Simulation summary

With transition-state theory on HSE06-D3(BJ)//r2SCAN+rVV10 with a ωB97M-V cluster correction, we obtain for the etch step (*Si)2(*SiCl)Si• + SF6(g) → (*Si)2(*SiCl)SiF + SF5(g) (the dangling bond taking F from SF6) on Si(100)(2×1) with two Cl atoms per dimer (one on each Si) (1.18 nm² cell) (remark: r2SCAN+rVV10 missed its lab check on barriers; semilocal DFT tends to lower or remove radicals' barriers) a decadic logarithm of the barrier-crossing frequency per vacant site in s⁻¹ from the gas at 1 Torr and 25 °C of -6.0, a decadic logarithm of the barrier-crossing frequency per vacant site in s⁻¹ from the gas at 1 Torr and 250 °C of -1.8, a decadic logarithm of the barrier-crossing frequency per vacant site in s⁻¹ from the gas at 1 Torr and 600 °C of 0.6, a log10 of the rate constant in s⁻¹ for passage from the adsorbed state through the TS at 25 °C of 1.4 and a log10 of the rate constant in s⁻¹ for passage from the adsorbed state through the TS at 250 °C of 6.6.